DFT results

Calculations on the reaction Si2H6(g) → SiH3* + SiH3* (dissociative adsorption; SiH3 goes to the P atom and SiH3 to the In atom) at the two atoms of one dimer (bare In and bare P) on InP (001) (clean, 2x4 mixed-dimer reconstruction) (periodic surface cell, 2.77 nm²) with r2SCAN+rVV10 yield a TS distance between the Si and P atoms that become bonded of 2.36 Å, a TS distance between the Si and In atoms that become bonded of 3.12 Å, a TS bond length of the Si–Si bond that is cleaved of 2.60 Å and a lower bound on the magnitude of the imaginary frequency at the transition state of 79 cm^-1.